Computed values

Calculations on rutile TiO2 with 2 Mg for Ti and 4 Ta for Ti in 12 formula units (lowest arrangement found, stress-free, space group Cmmm, the ideal rutile cell's axes a ≤ b, single domain at 0 K and fixed strain) with GGA-PBEsol (remark: the same calculation in r2SCAN+rVV10 missed its lab check; undoped rutile TiO2 comes out much too soft) yield a permittivity between fields of ±1 MV/cm (along b) of 134, a polarization induced by 1 MV/cm (along b) of 11.78 μC/cm² and an energy density stored at 1 MV/cm (along b) of 5.01 J/cm³.